DFT results

KCr₃Te₃ (potassium chromium telluride) (space group #176); r2SCAN; net spin moment: 0.0 μB per atom
HfTaONSe2 (space group P21); r²SCAN+rVV10; net spin moment: 0.0 μB per atom